Within r2SCAN+rVV10//rev-vdW-DF2, the reaction Ru(EtCp)2* → Ru(cyclo[C(CH2CH3)CCHCHCH])(EtCp)* + H* on Ru(10-15) (remark: the same calculation in rev-vdW-DF2 missed its lab check; an adsorbate's ring lies on the surface, and has nearly left its metal; the barrier may be too low, as DFT didn't follow the whole path) is found to have an E$_{TS}$ − E$_{IS}$, with the adsorbed reactant as initial state of 0.62 eV. Within r²SCAN, an O atom (bonded to 3 Ga; 2.86 Å from the defect) at interstitial H (charge +1; as a hydroxyl; nearest metals Ga at 2.5 Å, Ga at 2.6 Å, Ga at 2.6 Å, Ga at 3.1 Å and Ga at 3.2 Å) in non-crystalline In–Ga–Zn oxide with [In]:[Ga]:[Zn] = 1:4:1 (remark: such values missed their lab check; a learned potential made the glass) is found to have a ¹⁷O NMR quadrupolar coupling parameter C_Q of 5.81 MHz and a quadrupolar asymmetry of 0.29. the aqueous-phase ligand exchange between [TeO(OH)$_2$(H$_2$O)$_2$] and C$_3$H$_4$O$_4$ yielding [Te(C$_3$H$_3$O$_4$)(OH)$_3$(H$_2$O)] + H$_2$O (ligand, in any protonation state: malonate) was studied in PBE0-D3(BJ)/SMD//B3LYP-D4 with 12 explicit outer waters (remark: not checked against measurements, and ωB97M-V/SMD's mean absolute error on binding constants is 2.5 log units), where its log_10 K (25 °C) equals 2.2. Within HSE06 on r2SCAN geometries, the O atom (of those within 4 Å) whose 1s level changes most at an O vacancy holding one H (charge +1) in amorphous InZnO_x (In/Zn = 1/2) (remark: such values missed their lab check; a learned potential made the glass; some sites include a lasting rearrangement of the glass) is found to have an average magnitude of C_Q = e²qQ/h for ¹⁷O over the 5 sites with a bonding environment of 1 In and 3 Zn of 2.64 MHz. Within r2SCAN ΔSCF on r2SCAN+rVV10 geometries, an O atom (in C5H5MgO3; bonded to C and O; one of 2 alike) of the adsorbed product of the step O-Mg(C5H5)* + O3 → O-Mg(C5H5O3)* (earlier: MgCp2 binds at O-H and loses Cp as CpH) on (111) facet of MgO, hydroxylated to 13.1 bridging OH per nm² (coverage 1.09 per nm²) (remark: its lab check passed, but had no case like this; the product may have lower forms) is found to have an initial-state contribution to the substrate-referenced oxygen 1s binding-energy shift of 3.77 eV. Within r2SCAN+rVV10//rev-vdW-DF2, the reaction Si2H6* → 2 SiH3* on Si-terminated Mo3Si(110) precovered with 8.9 Cl per nm² (1.35 nm² cell) (remark: not checked against measurements; an adsorbed state may be short-lived; the layer rearranges into a higher form than its reference, and a lower one may exist) is found to have a Δ$_r$E for separately adsorbed species of 1.43 eV. the gas-phase ligand exchange CuCl + Si(CH3)3(N(CH3)2) → Cu(N(CH3)2) + SiCl(CH3)3 was studied in collision-limit rate theory on ωB97M-V//ωB97X-D3(BJ) (remark: not checked against measurements; no saddle was found, and the real rate may be far lower; the pair may be trapped as a complex), where its log10 P$_{rxn}$ per collision (upper limit, 100 °C, high-P limit) equals -13.0, its log10 P$_{rxn}$ per collision (upper limit, 200 °C, high-P limit) equals -10.0, its log10 P$_{rxn}$ per collision (upper limit, 300 °C, high-P limit) equals -8.1 and its log10 P$_{rxn}$ per collision (upper limit, 400 °C, high-P limit) equals -6.8. Within rev-vdW-DF2, an ordered monolayer of the alcohol C12H26O (R-OH → RO* + H*, R = dodecyl, H* on a surface anion) on bare rutile TiO2(110) (2.61 molecules per nm², 1 per cell) (remark: this kind of calculation missed its lab check; sensitive to the slab's thickness; such changes were mostly too negative) is found to have a work function shift relative to the uncoated surface, from the vacuum potential step in the absence of band bending of -1.29 eV. The reaction O-H* + SiH3(NEt2) → O-SiH3* + HNEt2 (first ligand exchange) on OH-terminated α-cristobalite SiO$_2$(101) with 4.9 OH nm⁻² as single silanols (1.63 nm² cell) was studied in r2SCAN+rVV10, where its ΔE$_{ZPE}$ for the forward barrier from the adsorbed state equals 0.07 eV, its zero-point energy of the transition state relative to that of the isolated reactants equals 0.07 eV, its change in zero-point energy upon adsorption, before any reaction equals 0.00 eV and its ZPE(separated products) − ZPE(separated reactants) equals 0.03 eV. an orthorhombic (Pca2_1) Hf$_{0.5}$Zr$_{0.5}$O$_2$(001) ferroelectric capacitor with O-terminated IrO$_2$(100) electrodes at zero bias (8 cation planes thick, ordered alloy, rutile IrO2 strained to fit the film, abrupt single-domain model, polarization counted from cubic fluorite, with 1/2 O added and 1/2 H added for each outermost cation at its top interface, polarized toward the top interface, at the interface that the polarization points away from) was studied in r2SCAN+rVV10 (remark: not checked against measurements; the film reconstructed here), where its interfacial Hf–O contact density (Hf in the film, O in the electrode) equals 6.3 per nm², its d$_{min}$(Hf_film–O_electrode) equals 2.21 Å, its interatomic distance averaged over Hf(film)···O(electrode) contacts equals 2.45 Å, its interfacial Zr–Ir contact density (Zr in the film, Ir in the electrode) equals 7.6 per nm², its d$_{min}$(Zr_film–Ir_electrode) equals 2.95 Å and its interatomic distance averaged over Zr(film)···Ir(electrode) contacts equals 3.41 Å. Ir on C's site in HfC (Fm-3m) (rich limits set by the pure elements or spontaneous vacancies, ignoring other compounds) was studied in optB86b-vdW on r2SCAN geometries (remark: not checked against measurements), where its solution energy of Ir under Hf-rich conditions, relative to bulk Ir equals 4.09 eV and its solution energy of Ir under C-rich conditions, relative to bulk Ir equals 5.51 eV. Within r2SCAN ΔSCF on r2SCAN+rVV10 geometries, a C atom (in C2H6In; bonded to 3 H and In; one of 2 alike) of the adsorbed product of the step InMe3 → InMe2* + Me* on uncovered (110) face of tungsten (coverage 0.88 per nm²) (remark: its lab check passed, but had no case like this; the product may have lower forms) is found to have a BE(C 1s) relative to the Fermi edge with single-line experimental calibration of 282.93 eV. Within harmonic transition-state theory on RPBE//rev-vdW-DF2, CCHC* dissociation into CHC* and C* on Rh(211) with 19.7 preadsorbed O atoms per nm² (1.07 nm² cell) (remark: the surface itself rearranges; the layer rearranges into a higher form than its reference, and a lower one may exist; may include a further rebuilding of the surface) is found to have a log10 of the forward rate coefficient in s⁻¹ at 200 °C of -8.3, a log10 of the forward rate coefficient in s⁻¹ at 300 °C of -4.4 and a log10 of the forward rate coefficient in s⁻¹ at 400 °C of -1.6. Within r²SCAN, an O atom (bonded to 2 In and 2 Zn; 2.81 Å from the defect) at an O vacancy (charge 0; the missing O was bonded to 2 In and 2 Zn; nearest metals Zn at 1.4 Å, Zn at 1.5 Å, In at 2.4 Å, In at 2.6 Å and Zn at 3.6 Å) in non-crystalline In–Ga–Zn oxide with [In]:[Ga]:[Zn] = 3:1:1 (remark: such values missed their lab check; a learned potential made the glass) is found to have a ¹⁷O NMR quadrupolar coupling parameter C_Q of -2.93 MHz and a quadrupolar asymmetry of 0.82. Within r²SCAN, Rh diffusing by the vacancy mechanism in NiSi$_2$ (Fm$\bar{3}$m) (on Si's site, paired with a vacancy of Si) (remark: not checked against measurements; a lower, disordered structure isn't counted; may not be converged with the cell's size) is found to have an E$_b$(solute–vacancy), with E$_b$ > 0 for attraction of -0.29 eV. the reaction Ru(tmm)(CO)3* → Ru(CH2C(CH)CH2)(CO)3* + H* on Al-terminated RuAl(100) precovered with 1.9 tmm per nm² (1.61 nm² cell, tmm: trimethylenemethane) was studied in rev-vdW-DF2 (remark: this method missed its lab check on clean surfaces' barriers; it binds differently on the clean surface), where its ΔE$_{TS}$ relative to the clean surface (gas-phase reference for both) equals -0.10 eV. Rh on Zn's site in MgZn7Se8 (F-43m) (an ordered alloy, on the 4b site with 4 Se neighbours at a mean 2.47 Å) was studied in HSE06, where its max. stable charge state q equals 1 e and its lowest stable charge state equals -1 e. Within rev-vdW-DF2//r2SCAN+rVV10, the reaction N-H* + TiF4 → N-TiF3* + HF (first ligand exchange) on TiN(111) terminated by a full NH layer at the next N lattice sites (0.93 nm² cell) (remark: r2SCAN+rVV10 missed its lab check on barriers; a higher saddle may lie on the way; the saddle covers only a later part of the step; the saddle covers only part of the step) is found to have a reverse barrier height with respect to the products in their adsorbed state of 0.09 eV. Within HSE06, Ge on Zr's site next to N on O's site in monoclinic ZrO2 (P21/c) (in its lowest form at each charge) (remark: not checked against measurements) is found to have a lowest principal value of the force dipole tensor at defect charge q = +1, Fermi level at the top of the valence band (positive when it dilates the crystal) of -4.6 eV, an intermediate principal value of the elastic dipole tensor (positive = expansive) for charge state +1, Fermi level at the VBM of -2.1 eV and a highest principal component of the elastic dipole tensor, P$_{max}$ (charge state +1, Fermi level at the valence band maximum, positive for expansion of the host) of 2.7 eV. Within HSE06 on r2SCAN+rVV10 geometries, antipolar orthorhombic (Pbca) Hf0.5Zr0.5O2 with Ba on 3.12% of the cation sites and compensating vacancies on 1.56% of the O sites (clamped to the polar phase's (111) plane at 0% biaxial strain, in its own lowest orientation, one quasi-random Zr16Hf15BaO63 cell) (remark: not checked against measurements) is found to have a highest occupied level relative to that of the polar Pca2_1 film, aligned at the anions of -0.09 eV and a conduction-band offset relative to the polar Pca21 film (anion-aligned) of 0.04 eV. An In atom (bonded to 5 O; to 6 O without the defect; 3.60 Å from the defect) at interstitial H (charge -1; as a hydroxyl; nearest metals In at 2.4 Å, Zn at 2.5 Å, In at 2.7 Å, In at 2.9 Å and In at 2.9 Å) in amorphous InZnO_x (In/Zn = 5/1) was studied in HSE06 on r2SCAN geometries (remark: such values missed their lab check, which had only other elements; a learned potential made the glass; it may ionize in a larger cell; metals trap two of the electrons, and in HSE06 such forms are almost never as stable as charge +1; the sign means little, as η is near 1), where its QCC C_Q for In-115 equals 96 MHz. S substituting for O ($\mathrm{S_{O}}$) in ordered Hf$_{0.5}$Zr$_{0.5}$O$_2$ (Pc) (polar orthorhombic phase, Hf and Zr in alternate (001) planes, charge +3, spin 1/2, on the O site with 2 Hf and 1 Zr at a mean 2.11 Å, about C1 symmetry, nucleus: S with 1 O at 1.64 Å, 1 Zr at 2.46 Å and 3 Hf at 2.51 to 3.03 Å, part of the defect and with the most spin) was studied in PBEsol on HSE06 geometries (remark: this charge is never the stable one), where its quadrupole coupling constant (QCC) eQV_zz/h for sulfur-33 equals 45.2 MHz and its net spin within the atom's Voronoi cell equals 0.415 electrons. Within G0W0@ωB97X-D3(BJ)//ωB97X-D3(BJ), gaseous SeBr(NH2) (name: amidobromoselenium) (remark: not checked against measurements) is found to have a vertical ionization energy from occupied level 8 (counted from the HOMO, degenerate levels as one) of 21.3 eV, a vertical ionization energy from occupied level 9 (counted from the HOMO, degenerate levels as one) of 24.5 eV and a vertical ionization energy from occupied level 10 (counted from the HOMO, degenerate levels as one) of 28.4 eV. The H-H pair ($\mathrm{H_{i}}$–$\mathrm{H_{i}}$) in C-type Y$_2$O$_3$ (charge -1, spin 1/2, about C3 symmetry, nucleus: Y with 6 O at 2.26 to 2.32 Å and 1 H at 2.46 Å, 2.46 Å from the atom with the most spin, mean of 3 alike) was studied in HSE06 (remark: this charge is never the stable one; the isotropic part lacks core polarization), where its ⁸⁹Y Fermi contact coupling a$_{iso}$ equals 7.78 MHz and its ⁸⁹Y dipolar hyperfine coupling constant T (A∥ = A$_{iso}$ + 2T) equals -0.21 MHz.